We ran r²SCAN+rVV10 on Ba(IO3)2 (Cc, No. 9) and found that its dn_avg/dP is 33.31 10⁻³ per GPa, its maximum stress-optic constant C is 14.5 per TPa, its maximum M2 (longitudinal acoustic mode) is 56.41 10⁻¹⁵ s³/kg and its largest Brillouin scattering figure of merit n⁷p²/ρv is 830.2 10⁻⁹ m² s/kg.

When arsenolite (As4O6) is calculated with r²SCAN+rVV10, the heat of formation is -1.3 eV/atom. Experiment gives it a formation enthalpy of -666 kJ/mol for As2O3 (cubic, 298.15 K).

We ran DFT-r2SCAN on Na4AuBi (I41/amd, No. 141) and found that its volume per atom is 32 Å³ per atom.

When SrGe2O5 (P-1, No. 2) is calculated with DFT-HSE06, the HSE06 differential Raman cross section per unit volume of the most intense peak above 50 cm⁻¹ is 57.6 10⁻⁹ per cm and steradian, the HSE06-calculated total Raman efficiency S_tot for shifts above 50 cm⁻¹ without LO lines is 244.7 10⁻⁹ per cm and steradian, the fraction of the total integrated Raman intensity in the strongest peak (HSE06) is 24 % and the highest zone-centre vibrational wavenumber from HSE06, excluding the LO shift is 864 1/cm.

We ran DFT-r2SCAN on TaNb2Sn (P-4m2, No. 115) and found that its volume per atom is 19 Å³ per atom.

When PtPaSe (P4/nmm) is calculated with DFT (LDA), the modulus of rigidity (G) is 47 GPa and the Young's modulus E is 126 GPa.

We ran DFT-r2SCAN on AgNiCoO4 (P-1, No. 2) and found that its volume per atom is 11 Å³ per atom.

We ran DFT-r2SCAN on ordered PtSe0.25S0.75 (P-42m, No. 111) and found that its volume per atom is 19 Å³ per atom.

When the HfPd2Au3(13-1) surface (C2/m, No. 12) is calculated with DFT-r2SCAN, the work function Φ is 4.8 eV.

When Zr2AlSi (Amm2) is calculated with r²SCAN+rVV10, the volumetric mass density is 5.28 g/cc, the decomposition energy (negative if stable) is 29 meV per atom, the cohesive energy Ec is 5.92 eV/atom and the electronic DOS g(EF) is 0.48 per eV per atom.

When Pd2HfS6 (P-3m1, No. 164) is calculated with DFT-HSE06, the calculated band gap Eg is 1.1 eV.

We ran DFT-r2SCAN on Cs4MgBi2 (P21/c, No. 14) and found that its volume per atom is 54 Å³ per atom.

When Cu2SnBi6 (R-3m) is calculated with r²SCAN+rVV10, the magnetic moment is 0.0 μ_B/atom.

When HfTi3NbN5 (R3m, No. 160) is calculated with DFT-r2SCAN, the volumetric mass density is 7.91 g/cc, the decomposition energy (negative if stable) is 66 meV per atom, the cohesive energy Ec is 6.83 eV/atom and the electronic DOS g(EF) is 0.40 per eV per atom.

We ran r²SCAN+rVV10 on Ga3Hf4N4Cl4 (P-1, No. 2) and found that its bulk modulus B0 is 48 GPa.

We ran r²SCAN+rVV10 on GaSn2Bi (I-42d, No. 122) and found that its volume per atom is 33 Å³ per atom.

We ran DFT-r2SCAN on Ca4RuSi (Cm) and found that its volume per atom is 31 Å³ per atom.

We ran DFT-r2SCAN on ScAl3N4 (P63mc) and found that its volume per atom is 11 Å³ per atom.

When LiMoO2 (P-1, No. 2) (temperature: 900, bands: hse06, carriers: holes, doping: 19) is calculated with phonons at Γ and the response to a field (r²SCAN), the static relative permittivity supplied to AMSET is 19.9 and the effective polar optical phonon energy is 62 meV.

When the (001) surface of Ba2HgTe3 (Pnma) is calculated with DFT-r2SCAN, the surface energy is 0.3 J m-2.

We ran DFT-r2SCAN on KFe2Te2 (Cmmm) and found that its modulus of rigidity (G) is 16 GPa and its Young's modulus E is 42 GPa.

We ran DFT-r2SCAN on the (22-1) surface of Ca2Ge3O8 (C2/m) and found that its surface energy is 0.9 J m-2.

When Au2HgAsP (Cmc21, No. 36) is calculated with r²SCAN+rVV10, the heat of formation is -0.1 eV/atom.

We ran DFT-r2SCAN on YAlF6 (R-3, No. 148) and found that its volume per atom is 15 Å³ per atom.